Computed values

InGaZnO$_{4}$ (amorphous, low density, 5.24 g/cm³), Zn atom (bonded to 4 O; 2.54 Å from the defect) at interstitial H (charge -1; as a hydroxyl; nearest metals Zn at 2.5 Å, In at 2.7 Å, Zn at 2.7 Å, Ga at 3.0 Å and Zn at 3.2 Å); DFT (r2SCAN) (remark: not checked against measurements; a learned potential made the glass; metals trap two of the electrons, and in HSE06 such forms are almost never as stable as charge +1; includes a lasting rearrangement of the glass; without the cell's charged background, about 0.2 eV higher per unit of positive charge; with the core hole its sign may differ); initial-state Zn 1s binding-energy shift (relative to its element's mean in the defect-free film) -0.35 eV; initial-state Zn 1s binding-energy shift (relative to the same atom without the defect) 0.10 eV
amorphous In-Zn oxide (In:Zn = 1:3), Zn atom (bonded to 4 O; 3.99 Å from the defect) at an O vacancy holding one H (charge -1; as H on metal; the missing O was bonded to 1 In and 3 Zn; nearest metals Zn at 1.5 Å, Zn at 2.0 Å, Zn at 2.1 Å, In at 2.1 Å and In at 3.5 Å); DFT (r2SCAN) (remark: not checked against measurements; a learned potential made the glass; it may ionize in a larger cell; metals trap two of the electrons, and in HSE06 such forms are almost never as stable as charge +1; without the cell's charged background, about 0.2 eV higher per unit of positive charge; with the core hole its sign may differ); initial-state Zn 1s binding-energy shift (relative to its element's mean in the defect-free film) -0.35 eV; initial-state Zn 1s binding-energy shift (relative to the same atom without the defect) -0.20 eV